Crystal, Symmetry, Functional, ΔEf [eV atom⁻¹]
Ba₃GeO₄, "Pmn2₁, #31", r²SCAN+rVV10, -2.52